DFT results

DFT-r2SCAN gives AlW3 (Pm-3n) a heat of formation of -0.08 eV atom⁻¹.